{"formula": "hexagonal La2O3", "sg": "P-3m1", "case": "Cu on La's site", "xc": "DD-RSH-CAM", "d_NN(Cu–O) at q = +4 [angstrom]": 1.90, "off-centre displacement of the Cu atom at charge +4 [angstrom]": 0.89, "d_NN(Cu–O) at q = +3 [angstrom]": 1.90, "off-centre displacement of the Cu atom at charge +3 [angstrom]": 0.92, "d_NN(Cu–O) at q = +1 [angstrom]": 1.93, "off-centre displacement of the Cu atom at charge +1 [angstrom]": 0.87}